Relaxed structures from a DFT study of P on C's site at the Si core of the basal 30° Shockley partial in SiC (P63mc)

They can include metastable forms and reference structures, such as a clean host or a free molecule. Learned potentials proposed many of the starting structures, and made any amorphous part.

The defect in the dipole's cell (C447PSi448, charge +1), relaxed in r2SCAN:
896
Lattice="19.1785 -20.1684 -0.681 18.2296 20.1684 0.7312 0 0 12.3107" pbc="T T T"
Si 26.061 -2.051 -0.028
Si 11.867 0.263 0.046
Si 20.803 -2.197 0.13
C 15.392 -0.33 0.087
C 17.273 -17.955 0.192
Si 20.837 -17.333 0.196
C 20.888 -15.443 0.249
C 20.893 -5.354 0.241
Si 19.098 -4.729 0.228
C 19.044 -2.834 0.158
C 24.377 -2.803 0.152
Si 15.486 -2.219 0.193
C 15.555 -15.431 0.285
Si 19.115 -14.809 0.26
C 19.141 -12.914 0.29
C 24.501 -12.931 0.313
Si 15.586 -12.285 0.325
Si 20.925 -12.292 0.291
C 15.592 -10.402 0.325
C 20.931 -10.4 0.302
Si 17.368 -9.772 0.302
Si 22.711 -9.769 0.322
C 17.361 -7.879 0.284
C 22.704 -7.864 0.316
Si 15.58 -7.26 0.298
Si 20.914 -7.247 0.282
C 15.56 -5.375 0.271
C 26.265 -5.349 0.336
Si 13.779 -4.756 0.311
Si 24.459 -4.711 0.268
C 13.739 -2.863 0.276
Si 10.249 -2.319 0.337
C 13.807 -12.9 0.364
C 10.257 -10.389 0.427
C 26.287 -10.412 0.382
Si 12.037 -9.772 0.375
Si 28.072 -9.784 0.449
C 12.033 -7.891 0.356
Si 10.253 -7.284 0.417
Si 26.273 -7.259 0.374
C 10.249 -5.413 0.421
C 28.067 -7.87 0.476
Si 8.479 -4.785 0.496
Si 29.912 -4.709 0.547
C 8.486 -2.907 0.536
C 31.683 -5.355 0.599
C 29.992 -2.8 0.601
Si 8.667 0.245 0.592
C 3.222 -2.845 0.667
Si 5.001 -2.223 0.651
Si 31.804 -2.188 0.677
C 5.075 -0.329 0.749
C 31.896 -0.291 0.836
Si 3.328 0.311 0.778
Si 35.43 0.324 0.839
Si 30.17 0.378 0.9
C 3.426 2.201 0.874
Si 7.051 2.784 0.938
C 8.848 2.112 0.989
C 30.211 2.261 1.021
Si 33.746 2.85 0.961
C 7.09 4.682 0.996
Si 5.303 5.333 0.964
Si 7.111 7.851 1.04
Si 28.484 2.981 1.141
Si 10.698 5.292 1.122
Si 32.021 5.381 1.068
C 10.691 7.207 1.123
C 28.491 4.832 1.163
Si 26.71 5.426 1.239
C 26.709 7.301 1.231
Si 12.474 7.846 1.205
Si 28.488 7.909 1.172
C 12.468 9.747 1.214
Si 24.927 10.401 1.227
C 24.929 12.281 1.223
Si 12.481 12.914 1.249
C 24.996 2.259 1.316
C 12.497 4.681 1.258
C 23.181 4.757 1.321
Si 16.076 5.349 1.327
Si 21.402 5.376 1.342
C 16.052 7.245 1.283
C 21.384 7.267 1.309
Si 17.828 7.876 1.304
Si 23.153 7.9 1.284
C 17.819 9.765 1.292
C 23.15 9.778 1.266
Si 14.252 10.385 1.262
Si 19.598 10.4 1.292
C 14.259 12.287 1.282
C 19.606 12.292 1.3
Si 17.831 12.914 1.309
Si 23.16 12.909 1.27
C 17.857 14.804 1.34
C 23.176 14.791 1.301
Si 16.089 15.437 1.34
Si 21.413 15.431 1.338
Si 25.057 0.369 1.436
C 14.339 2.189 1.422
C 19.704 2.217 1.427
Si 12.523 2.784 1.354
Si 17.914 2.838 1.426
Si 23.218 2.873 1.371
C 17.864 4.727 1.358
C 16.141 17.334 1.401
Si 17.932 17.964 1.418
C 23.335 -0.293 1.524
Si 19.799 0.324 1.533
C 18.008 19.859 1.496
C 18.054 -0.321 1.574
Si 14.448 0.298 1.6
C 19.933 -17.96 1.721
Si 18.171 -17.327 1.74
C 16.389 -2.846 1.731
C 21.72 -2.821 1.693
Si 18.142 -2.209 1.685
Si 23.48 -2.172 1.686
C 12.661 -0.352 1.694
C 18.217 -15.439 1.794
Si 16.449 -14.803 1.824
Si 21.793 -14.818 1.797
C 21.818 -12.919 1.828
Si 18.252 -12.29 1.834
C 18.259 -10.401 1.839
Si 20.037 -9.77 1.837
C 14.694 -7.88 1.846
C 20.029 -7.872 1.823
Si 18.245 -7.253 1.816
C 18.222 -5.365 1.779
C 23.579 -5.332 1.817
Si 16.437 -4.739 1.792
Si 21.772 -4.718 1.774
P 27.226 -2.69 1.77
Si 12.826 -2.235 1.807
C 16.472 -12.911 1.854
Si 12.925 -12.271 1.914
Si 23.605 -12.301 1.85
C 12.928 -10.395 1.906
C 23.607 -10.403 1.868
Si 14.702 -9.77 1.866
Si 25.39 -9.777 1.913
C 25.384 -7.863 1.919
Si 12.912 -7.265 1.883
Si 23.593 -7.239 1.859
C 12.893 -5.379 1.866
Si 27.194 -4.895 1.906
Si 11.112 -4.758 1.943
Si 9.364 -9.772 1.974
C 9.362 -7.898 1.962
Si 7.59 -7.275 2.022
Si 28.987 -7.27 2.036
C 7.598 -5.401 2.045
C 11.066 -2.832 1.951
C 29.005 -5.366 2.055
Si 5.84 -4.75 2.106
Si 7.665 -2.26 2.117
Si 32.594 -4.725 2.163
C 5.877 -2.857 2.164
C 32.648 -2.823 2.234
Si 2.353 -2.209 2.217
Si 29.309 -2.073 2.193
C 7.827 -0.369 2.195
Si 34.45 -2.199 2.27
C 2.422 -0.315 2.294
Si 0.672 0.319 2.318
Si 6.026 0.285 2.277
C 34.531 -0.304 2.368
Si 32.779 0.336 2.406
Si 27.642 0.547 2.355
C 6.126 2.172 2.445
Si 4.345 2.817 2.43
C 29.325 -0.238 2.466
C 32.851 2.224 2.497
C 4.394 4.71 2.487
Si 9.78 2.724 2.619
Si 31.102 2.874 2.567
C 9.791 4.643 2.625
C 31.128 4.757 2.614
Si 8.001 5.303 2.559
C 8.008 7.216 2.584
C 27.624 2.366 2.705
Si 29.373 5.425 2.694
C 29.377 7.299 2.703
Si 9.794 7.84 2.653
C 9.79 9.747 2.68
Si 11.577 10.376 2.746
Si 25.852 2.926 2.825
C 25.829 4.795 2.798
Si 13.395 5.326 2.799
Si 24.053 5.402 2.844
C 13.376 7.228 2.76
C 18.721 7.256 2.85
C 24.043 7.285 2.82
Si 15.155 7.863 2.811
Si 20.493 7.887 2.846
Si 25.818 7.908 2.776
C 15.146 9.757 2.807
C 20.486 9.771 2.829
C 25.815 9.779 2.758
Si 16.928 10.393 2.829
Si 22.263 10.404 2.809
C 11.585 12.281 2.773
C 16.935 12.29 2.843
C 22.269 12.291 2.811
Si 15.159 12.912 2.832
Si 20.498 12.915 2.84
C 11.606 2.134 2.896
C 22.353 2.235 2.93
Si 15.236 2.823 2.95
C 15.19 4.713 2.867
C 20.526 4.738 2.893
Si 18.743 5.362 2.889
C 15.185 14.806 2.864
C 20.519 14.801 2.871
Si 18.754 15.435 2.889
C 18.8 17.329 2.948
C 26.036 -0.213 3.012
Si 22.434 0.343 3.047
C 17.035 2.206 2.974
Si 20.571 2.852 2.952
C 15.4 -0.335 3.131
C 20.693 -0.31 3.092
Si 17.144 0.311 3.087
C 19.042 -2.834 3.238
Si 20.801 -2.197 3.213
C 17.274 -17.955 3.27
Si 20.839 -17.334 3.272
C 20.889 -15.444 3.327
Si 19.115 -14.809 3.337
C 15.561 -5.376 3.345
C 20.892 -5.354 3.32
Si 19.097 -4.729 3.307
C 13.74 -2.867 3.332
C 24.404 -2.789 3.284
Si 15.487 -2.222 3.258
Si 11.79 0.253 3.295
C 15.555 -15.431 3.363
C 13.808 -12.9 3.442
C 19.141 -12.914 3.368
C 24.499 -12.928 3.391
Si 15.586 -12.285 3.401
Si 20.925 -12.292 3.368
C 15.592 -10.402 3.399
C 20.931 -10.4 3.379
Si 17.368 -9.772 3.378
Si 22.711 -9.77 3.401
C 12.033 -7.891 3.433
C 17.361 -7.879 3.36
C 22.703 -7.865 3.394
Si 15.581 -7.261 3.375
Si 20.914 -7.247 3.361
Si 13.78 -4.758 3.384
Si 24.467 -4.701 3.36
C 10.257 -10.387 3.505
C 26.287 -10.412 3.463
Si 12.037 -9.772 3.451
Si 28.072 -9.785 3.531
Si 10.252 -7.286 3.485
Si 26.276 -7.256 3.481
C 10.248 -5.416 3.491
C 26.27 -5.344 3.454
Si 26.118 -2.043 3.471
C 28.069 -7.871 3.557
Si 8.476 -4.791 3.584
Si 29.91 -4.714 3.635
C 8.474 -2.918 3.646
Si 10.228 -2.317 3.597
C 31.682 -5.356 3.678
C 3.223 -2.845 3.739
C 29.993 -2.807 3.737
Si 5.002 -2.222 3.72
Si 31.802 -2.183 3.803
C 5.084 -0.328 3.793
Si 3.332 0.311 3.835
Si 8.593 0.26 3.841
C 31.881 -0.288 3.944
Si 35.433 0.324 3.919
C 3.429 2.2 3.949
Si 30.135 0.383 4.026
Si 7.036 2.799 4.023
Si 33.746 2.851 4.041
Si 5.3 5.338 4.043
C 8.812 2.136 4.086
C 30.215 2.258 4.116
C 7.082 4.692 4.075
Si 32.022 5.381 4.148
Si 7.111 7.85 4.118
C 10.217 -0.508 4.16
Si 28.478 2.936 4.23
C 28.488 4.807 4.244
Si 10.7 5.292 4.197
C 10.691 7.207 4.201
C 12.503 4.686 4.33
Si 26.713 5.422 4.318
C 26.71 7.299 4.309
Si 12.475 7.845 4.285
Si 28.488 7.911 4.25
C 12.468 9.747 4.296
C 23.15 9.778 4.343
Si 14.252 10.385 4.34
Si 24.927 10.403 4.304
C 24.93 12.283 4.299
Si 12.481 12.913 4.329
Si 23.16 12.91 4.345
C 24.99 2.282 4.395
Si 12.536 2.794 4.425
Si 23.215 2.879 4.448
C 17.863 4.726 4.436
C 23.179 4.761 4.399
Si 16.074 5.348 4.406
Si 21.401 5.379 4.419
C 16.052 7.244 4.362
C 21.383 7.268 4.387
Si 17.827 7.876 4.382
Si 23.153 7.9 4.361
C 17.819 9.765 4.37
Si 19.598 10.399 4.37
C 14.259 12.287 4.361
C 19.605 12.292 4.378
Si 17.831 12.914 4.387
C 17.857 14.804 4.419
C 23.176 14.792 4.374
Si 16.089 15.437 4.42
Si 21.413 15.431 4.413
Si 25.09 0.406 4.515
C 14.356 2.19 4.494
C 19.7 2.217 4.506
Si 17.91 2.837 4.505
C 16.142 17.333 4.483
Si 17.932 17.964 4.498
C 23.351 -0.282 4.59
Si 19.787 0.323 4.613
C 18.009 19.859 4.577
C 18.035 -0.32 4.654
Si 14.533 0.297 4.662
C 19.936 -17.961 4.799
Si 18.172 -17.328 4.818
C 16.377 -2.843 4.81
C 21.711 -2.82 4.775
Si 18.134 -2.208 4.763
Si 23.465 -2.168 4.78
C 12.845 -0.368 4.75
C 18.217 -15.439 4.872
Si 16.449 -14.803 4.903
Si 21.79 -14.814 4.876
C 16.471 -12.91 4.932
C 21.816 -12.916 4.906
Si 18.252 -12.289 4.912
Si 23.604 -12.301 4.929
C 18.258 -10.401 4.917
C 23.607 -10.403 4.947
Si 14.707 -9.775 4.944
Si 20.036 -9.77 4.915
C 14.705 -7.893 4.924
C 20.027 -7.873 4.901
Si 18.243 -7.253 4.893
Si 23.591 -7.239 4.939
C 12.927 -5.418 4.944
C 18.219 -5.364 4.857
C 23.577 -5.34 4.895
Si 16.431 -4.738 4.87
Si 21.773 -4.719 4.853
C 27.194 -2.734 4.934
Si 12.871 -2.262 4.881
Si 12.925 -12.27 4.991
C 12.929 -10.394 4.984
Si 25.39 -9.776 4.995
C 9.365 -7.889 5.04
C 25.381 -7.865 5.006
Si 12.929 -7.285 4.96
Si 11.153 -4.838 5.017
Si 27.188 -4.671 4.99
C 11.166 -3.009 5.02
Si 9.366 -9.768 5.053
Si 7.588 -7.277 5.101
Si 28.968 -7.235 5.114
C 7.59 -5.405 5.125
C 28.975 -5.321 5.132
Si 5.83 -4.756 5.184
Si 32.595 -4.728 5.244
C 5.844 -2.87 5.243
Si 7.603 -2.252 5.199
Si 29.034 -2.135 5.241
C 32.662 -2.831 5.322
Si 2.36 -2.209 5.295
C 7.615 -0.359 5.296
Si 34.455 -2.2 5.353
C 2.441 -0.314 5.371
C 34.538 -0.305 5.446
Si 0.681 0.318 5.396
Si 5.93 0.301 5.369
C 29.168 -0.253 5.515
Si 32.79 0.338 5.481
C 6.101 2.186 5.525
Si 4.335 2.829 5.51
C 32.855 2.225 5.577
Si 31.106 2.876 5.647
C 4.388 4.718 5.566
Si 8.003 5.305 5.636
Si 9.799 2.736 5.687
C 9.797 4.649 5.702
C 31.13 4.759 5.693
C 8.009 7.217 5.663
Si 9.794 7.841 5.732
C 27.59 2.378 5.777
Si 29.374 5.427 5.764
C 13.375 7.226 5.84
C 29.378 7.3 5.777
C 9.789 9.748 5.759
C 25.816 9.782 5.835
Si 11.572 10.385 5.824
C 10.243 -0.517 5.899
Si 25.837 2.943 5.902
C 15.189 4.712 5.948
C 25.822 4.807 5.878
Si 13.393 5.323 5.881
Si 24.05 5.408 5.922
C 18.721 7.256 5.927
C 24.042 7.289 5.898
Si 15.154 7.863 5.889
Si 20.493 7.887 5.923
Si 25.818 7.909 5.853
C 15.145 9.757 5.885
C 20.487 9.772 5.907
Si 16.928 10.392 5.907
Si 22.263 10.405 5.887
C 11.571 12.297 5.851
C 16.935 12.289 5.921
C 22.27 12.293 5.889
Si 15.159 12.911 5.91
Si 20.498 12.915 5.917
C 15.186 14.804 5.943
C 20.521 14.802 5.949
C 25.945 -0.282 6.043
C 11.637 2.152 5.956
C 22.353 2.236 6.007
Si 15.232 2.822 6.03
Si 20.571 2.852 6.029
C 20.526 4.739 5.97
Si 18.743 5.363 5.967
Si 18.755 15.436 5.967
C 18.803 17.331 6.026
Si 22.441 0.345 6.115
Si 27.59 0.562 6.139
C 17.032 2.207 6.056
C 15.391 -0.33 6.242
C 20.696 -0.309 6.165
Si 11.867 0.263 6.202
Si 17.138 0.312 6.185
C 17.274 -17.955 6.349
C 19.039 -2.834 6.315
C 24.423 -2.799 6.342
Si 15.485 -2.219 6.348
Si 20.797 -2.197 6.291
Si 20.838 -17.333 6.352
C 15.555 -15.431 6.442
C 20.888 -15.443 6.405
Si 19.115 -14.809 6.415
C 19.141 -12.914 6.446
Si 20.925 -12.292 6.446
C 17.36 -7.879 6.439
Si 20.913 -7.247 6.439
C 15.56 -5.375 6.426
C 20.891 -5.355 6.397
Si 19.097 -4.729 6.384
Si 24.466 -4.7 6.435
C 13.738 -2.863 6.43
Si 26.201 -2.136 6.38
C 13.807 -12.9 6.52
C 24.501 -12.93 6.469
Si 15.586 -12.285 6.48
C 15.592 -10.402 6.48
C 20.93 -10.4 6.457
C 26.289 -10.411 6.541
Si 12.037 -9.771 6.531
Si 17.368 -9.772 6.457
Si 22.711 -9.769 6.479
C 12.033 -7.891 6.511
C 22.701 -7.865 6.472
Si 15.58 -7.26 6.453
Si 26.282 -7.222 6.549
C 26.275 -5.306 6.514
Si 13.779 -4.756 6.466
Si 10.249 -2.319 6.492
C 10.258 -10.388 6.582
Si 28.071 -9.776 6.607
C 28.066 -7.858 6.634
Si 10.253 -7.284 6.572
C 10.249 -5.413 6.577
Si 8.479 -4.785 6.651
Si 29.9 -4.699 6.705
C 8.486 -2.907 6.691
Si 8.667 0.245 6.747
C 31.675 -5.351 6.755
C 3.223 -2.845 6.822
C 29.945 -2.799 6.768
Si 5.001 -2.223 6.806
Si 31.765 -2.188 6.854
C 5.075 -0.329 6.904
Si 3.328 0.311 6.933
C 31.884 -0.293 6.997
Si 35.431 0.324 6.998
C 3.427 2.201 7.029
Si 30.148 0.352 7.071
C 8.848 2.112 7.145
Si 7.051 2.784 7.093
Si 33.746 2.85 7.12
Si 5.304 5.334 7.12
C 30.204 2.247 7.182
C 7.09 4.682 7.151
Si 32.021 5.381 7.226
Si 7.112 7.852 7.196
Si 28.482 2.979 7.298
C 28.491 4.832 7.318
Si 10.698 5.292 7.278
C 10.691 7.208 7.28
Si 28.489 7.91 7.327
C 12.497 4.681 7.414
Si 26.712 5.43 7.395
C 16.052 7.246 7.439
C 26.709 7.303 7.386
Si 12.473 7.849 7.362
Si 23.153 7.901 7.439
C 12.466 9.751 7.372
C 17.819 9.765 7.448
C 23.15 9.779 7.421
Si 14.251 10.387 7.418
Si 19.598 10.4 7.448
Si 24.927 10.402 7.383
C 14.255 12.29 7.438
C 24.929 12.282 7.378
Si 12.476 12.92 7.406
Si 23.16 12.909 7.425
C 24.994 2.26 7.467
Si 12.523 2.784 7.509
Si 23.217 2.874 7.525
C 17.863 4.727 7.513
C 23.181 4.758 7.476
Si 16.075 5.349 7.483
Si 21.401 5.377 7.497
C 21.383 7.267 7.464
Si 17.828 7.876 7.46
C 19.606 12.293 7.456
Si 17.831 12.914 7.465
C 17.857 14.804 7.497
C 23.176 14.791 7.456
Si 16.089 15.437 7.498
Si 21.413 15.431 7.493
Si 25.062 0.363 7.585
C 14.339 2.189 7.578
C 19.7 2.219 7.582
Si 17.912 2.839 7.581
C 16.144 17.333 7.563
Si 17.933 17.964 7.577
C 18.05 -0.321 7.728
C 23.333 -0.292 7.677
Si 19.793 0.325 7.688
C 18.009 19.859 7.654
C 21.718 -2.822 7.848
Si 18.137 -2.209 7.84
Si 23.483 -2.178 7.839
C 12.661 -0.353 7.849
Si 14.448 0.298 7.755
C 19.934 -17.959 7.877
Si 18.172 -17.327 7.896
C 18.218 -15.438 7.949
C 18.221 -5.366 7.934
Si 16.436 -4.739 7.947
Si 21.773 -4.72 7.929
C 16.385 -2.847 7.887
Si 16.45 -14.802 7.979
Si 21.793 -14.817 7.953
C 16.472 -12.911 8.01
C 21.818 -12.918 7.983
Si 18.252 -12.29 7.99
Si 23.606 -12.299 8.005
C 18.259 -10.402 7.994
C 23.608 -10.401 8.023
Si 14.702 -9.77 8.022
Si 20.036 -9.77 7.993
C 14.694 -7.88 8.002
C 20.027 -7.874 7.978
Si 12.912 -7.265 8.038
Si 18.243 -7.254 7.971
Si 23.592 -7.237 8.015
C 12.893 -5.379 8.022
C 23.575 -5.338 7.972
C 27.207 -2.723 7.963
Si 12.825 -2.235 7.962
Si 12.925 -12.271 8.069
C 12.928 -10.395 8.061
Si 9.364 -9.772 8.13
Si 25.392 -9.769 8.068
C 9.363 -7.897 8.117
C 25.384 -7.854 8.074
Si 11.112 -4.758 8.099
Si 27.189 -4.661 8.058
C 11.065 -2.832 8.106
Si 7.59 -7.275 8.177
Si 28.967 -7.228 8.191
C 7.598 -5.401 8.2
C 28.975 -5.317 8.21
Si 5.84 -4.75 8.261
Si 32.587 -4.723 8.318
C 5.877 -2.857 8.319
Si 7.666 -2.26 8.273
Si 29.055 -2.155 8.305
C 32.638 -2.825 8.388
Si 2.354 -2.209 8.372
Si 34.442 -2.2 8.425
C 7.827 -0.369 8.351
C 2.424 -0.314 8.45
Si 6.027 0.285 8.433
C 34.526 -0.304 8.524
Si 0.674 0.319 8.473
Si 27.632 0.557 8.499
C 29.271 -0.289 8.613
Si 32.77 0.334 8.561
C 6.126 2.172 8.6
Si 4.345 2.817 8.585
C 4.395 4.711 8.643
C 32.848 2.222 8.653
Si 31.097 2.867 8.722
Si 8.002 5.304 8.714
C 8.009 7.216 8.74
Si 9.78 2.723 8.775
C 9.791 4.642 8.781
C 31.127 4.754 8.77
Si 29.372 5.423 8.85
Si 9.793 7.844 8.808
C 9.788 9.752 8.835
C 27.617 2.373 8.86
C 13.376 7.229 8.916
C 29.377 7.299 8.859
Si 25.818 7.908 8.932
C 25.815 9.78 8.914
Si 11.571 10.388 8.902
C 11.57 12.299 8.929
Si 25.85 2.932 8.973
C 15.19 4.713 9.023
C 20.525 4.739 9.048
C 25.828 4.8 8.95
Si 13.395 5.327 8.955
Si 18.742 5.363 9.045
Si 24.052 5.404 8.998
C 18.72 7.256 9.005
C 24.043 7.286 8.975
Si 15.155 7.864 8.966
Si 20.493 7.887 9.001
C 15.145 9.758 8.962
C 20.486 9.772 8.985
Si 16.927 10.393 8.984
Si 22.263 10.404 8.965
C 16.934 12.291 8.998
C 22.269 12.291 8.967
Si 15.156 12.914 8.987
Si 20.498 12.915 8.995
C 15.182 14.807 9.02
C 20.52 14.801 9.026
Si 18.755 15.435 9.045
C 26.044 -0.241 9.132
C 11.606 2.134 9.052
C 17.035 2.207 9.13
C 22.35 2.236 9.082
Si 15.236 2.824 9.105
Si 20.569 2.853 9.106
C 18.803 17.329 9.103
C 20.687 -0.31 9.243
Si 17.143 0.312 9.243
Si 22.427 0.343 9.193
C 15.4 -0.335 9.286
C 17.274 -17.955 9.425
Si 20.839 -17.334 9.427
C 19.037 -2.835 9.391
C 24.436 -2.787 9.408
Si 15.486 -2.222 9.413
Si 20.793 -2.197 9.36
Si 26.223 -2.113 9.395
C 15.555 -15.431 9.517
C 20.889 -15.443 9.482
Si 19.116 -14.809 9.492
C 19.141 -12.914 9.523
C 24.499 -12.927 9.546
Si 20.925 -12.293 9.524
C 20.93 -10.401 9.534
Si 17.368 -9.772 9.534
C 17.361 -7.879 9.515
C 22.7 -7.868 9.547
Si 15.581 -7.261 9.531
Si 20.912 -7.248 9.515
C 15.561 -5.376 9.501
C 20.889 -5.356 9.473
Si 13.78 -4.758 9.539
Si 19.096 -4.73 9.461
Si 24.47 -4.695 9.505
C 13.739 -2.868 9.488
Si 11.79 0.253 9.45
C 13.808 -12.9 9.596
Si 15.586 -12.285 9.556
C 15.592 -10.402 9.555
C 26.289 -10.411 9.615
Si 12.037 -9.772 9.607
Si 22.71 -9.77 9.555
C 12.033 -7.891 9.588
Si 10.253 -7.286 9.641
Si 26.281 -7.223 9.62
C 10.248 -5.416 9.647
C 26.276 -5.306 9.586
C 10.257 -10.387 9.66
Si 28.071 -9.775 9.684
C 28.066 -7.857 9.711
Si 8.476 -4.791 9.74
C 31.674 -5.35 9.833
Si 29.898 -4.7 9.784
C 8.474 -2.918 9.802
Si 10.228 -2.318 9.753
C 3.224 -2.845 9.894
C 29.939 -2.801 9.856
Si 5.003 -2.222 9.876
Si 31.76 -2.184 9.933
C 5.085 -0.328 9.948
Si 3.333 0.311 9.99
Si 8.593 0.26 9.996
C 31.864 -0.291 10.092
Si 35.432 0.324 10.071
C 3.429 2.2 10.104
Si 30.108 0.359 10.16
C 8.812 2.136 10.241
Si 7.036 2.799 10.179
Si 33.746 2.851 10.193
C 7.082 4.692 10.23
Si 5.3 5.339 10.198
C 10.217 -0.508 10.316
C 30.206 2.244 10.265
Si 32.022 5.381 10.3
Si 7.112 7.852 10.272
Si 28.476 2.932 10.384
C 28.486 4.805 10.4
Si 10.7 5.293 10.351
C 10.691 7.208 10.355
Si 12.474 7.849 10.438
Si 28.487 7.911 10.405
C 12.466 9.752 10.449
C 24.99 2.283 10.534
C 12.503 4.686 10.485
Si 26.712 5.421 10.473
C 16.052 7.244 10.517
C 21.383 7.268 10.542
C 26.71 7.298 10.464
Si 17.828 7.876 10.537
Si 23.153 7.9 10.516
C 17.819 9.765 10.525
C 23.15 9.778 10.498
Si 14.251 10.387 10.495
Si 19.598 10.399 10.525
Si 24.927 10.402 10.46
C 14.255 12.29 10.516
C 19.606 12.292 10.533
C 24.93 12.283 10.455
Si 12.475 12.92 10.482
Si 17.831 12.914 10.542
Si 23.16 12.91 10.501
C 23.176 14.792 10.529
Si 25.083 0.407 10.617
C 14.356 2.19 10.65
Si 12.536 2.794 10.58
Si 23.214 2.879 10.597
C 17.863 4.726 10.592
C 23.179 4.762 10.553
Si 16.074 5.348 10.561
Si 21.4 5.379 10.574
C 17.857 14.804 10.574
Si 16.089 15.437 10.573
Si 21.413 15.431 10.568
C 16.144 17.333 10.632
C 23.346 -0.282 10.729
C 19.7 2.217 10.661
Si 17.911 2.837 10.66
Si 17.933 17.964 10.65
C 18.009 19.859 10.731
C 18.035 -0.32 10.81
Si 14.533 0.297 10.817
Si 19.787 0.323 10.767
C 21.707 -2.822 10.914
Si 18.134 -2.208 10.918
Si 23.458 -2.169 10.885
C 12.845 -0.368 10.906
C 19.936 -17.96 10.954
Si 18.172 -17.328 10.972
C 18.217 -15.439 11.027
Si 21.79 -14.814 11.031
Si 18.243 -7.253 11.049
C 18.219 -5.364 11.013
C 23.575 -5.342 11.042
Si 16.431 -4.737 11.026
Si 21.772 -4.721 11.002
C 16.377 -2.843 10.966
C 27.187 -2.728 11
Si 12.871 -2.262 11.036
Si 16.449 -14.802 11.057
C 16.471 -12.91 11.087
C 21.816 -12.917 11.061
Si 12.925 -12.27 11.146
Si 18.252 -12.289 11.067
Si 23.604 -12.301 11.084
C 12.928 -10.394 11.139
C 18.258 -10.401 11.072
C 23.606 -10.404 11.101
Si 14.707 -9.775 11.099
Si 20.036 -9.77 11.071
Si 25.389 -9.778 11.141
C 14.705 -7.893 11.079
C 20.027 -7.873 11.057
C 25.379 -7.868 11.141
Si 12.929 -7.285 11.116
Si 23.59 -7.241 11.087
C 12.927 -5.419 11.099
Si 27.182 -4.669 11.126
Si 9.366 -9.768 11.208
C 9.365 -7.89 11.195
Si 11.153 -4.838 11.173
C 11.166 -3.009 11.176
Si 7.588 -7.277 11.256
Si 28.966 -7.232 11.268
C 7.591 -5.405 11.281
C 28.972 -5.315 11.29
Si 5.83 -4.756 11.339
Si 32.595 -4.727 11.392
C 5.845 -2.871 11.399
Si 7.603 -2.252 11.354
Si 2.36 -2.209 11.45
Si 29.032 -2.137 11.38
C 32.661 -2.83 11.451
Si 34.454 -2.2 11.495
C 7.615 -0.359 11.451
C 2.441 -0.314 11.526
Si 0.681 0.318 11.55
Si 5.93 0.301 11.524
C 34.536 -0.304 11.596
Si 32.788 0.338 11.624
C 29.165 -0.257 11.678
C 6.102 2.187 11.681
C 32.853 2.226 11.727
Si 4.335 2.829 11.666
C 4.388 4.718 11.721
Si 9.799 2.736 11.842
Si 31.105 2.877 11.791
C 31.13 4.76 11.844
Si 8.003 5.305 11.791
C 8.009 7.217 11.817
C 27.591 2.371 11.937
C 9.797 4.649 11.857
Si 29.374 5.427 11.917
C 29.378 7.3 11.932
Si 9.794 7.841 11.885
C 9.789 9.749 11.911
C 25.822 4.801 12.031
Si 13.393 5.323 12.035
C 13.375 7.226 11.993
Si 15.154 7.863 12.043
Si 25.818 7.909 12.008
C 15.145 9.757 12.039
C 25.816 9.781 11.991
Si 11.571 10.387 11.979
Si 22.263 10.404 12.042
C 11.57 12.299 12.007
C 22.27 12.292 12.044
C 10.244 -0.517 12.054
C 11.637 2.152 12.111
Si 25.835 2.936 12.052
C 15.189 4.712 12.103
C 20.527 4.738 12.125
Si 18.744 5.362 12.122
Si 24.049 5.406 12.076
C 18.721 7.256 12.083
C 24.042 7.287 12.053
Si 20.493 7.887 12.079
C 20.487 9.772 12.063
Si 16.928 10.392 12.062
C 16.935 12.289 12.075
Si 15.159 12.912 12.064
Si 20.498 12.915 12.072
C 15.186 14.805 12.096
C 20.521 14.802 12.104
Si 18.755 15.436 12.122
C 25.914 -0.228 12.161
C 17.033 2.206 12.212
C 22.358 2.235 12.16
Si 15.233 2.822 12.186
Si 20.573 2.851 12.184
C 18.804 17.331 12.18
C 20.701 -0.309 12.319
Si 17.139 0.312 12.341
Si 22.445 0.343 12.263
Si 27.588 0.555 12.295
